Calculated properties

tetragonal NbHfCN in I$\bar{4}$m2, #119; PBEsol; bulk modulus K: 285 GPa
hexagonal AgCuGa$_{2}$O$_{4}$ in P$\bar{6}$m2, #187, 1.5 GPa; HSE06; lowest zone-center optical phonon frequency (negative if imaginary): 41.74 cm-1
tetragonal CaHN in I4mm, #107; r2SCAN; density: 2.607 g/cc; mean NN distance: 1.451 Å; unit cell dimension a: 3.522 Å; cell length c: 5.658 Å; mean Ca-site bond distance (CN = 10): 2.498 Å
tetragonal MgPt$_{6}$Al in P4/mmm, #123; MS2; near-Fermi-level density of states (DOS, window half-width ≈ 0.2 eV): 0.647 states/eV per atom
orthorhombic BaMgO$_{2}$ in Pnma, #62; rigid-ion Morse (force field); average volume per atom: 15.8 Å³/atom
Mg2Zn2S3Te in Amm2; r2SCAN; lowest zone-center optical phonon frequency (negative if imaginary): 53.38 cm-1; mean high-frequency relative permittivity: 5.055; directionally averaged long-wavelength refractive index: 2.248
MnSn4 in Im-3m; r2SCAN; average volume per atom: 25.9 Å³/atom
trigonal CoCuIn$_{3}$ in P3m1, #156; PBEsol; lowest zone-center optical phonon frequency (negative if imaginary): 104.5 cm-1; phonon contribution to the basal-plane electrical resistivity at 300 K: 9.038 μΩ-cm; c-axis resistivity due to electron-phonon scattering at 300 K: 16.45 μΩ-cm; electron-phonon mass enhancement parameter λ: 0.156; electronic mean free path ℓ at 300 K: 16.17 nm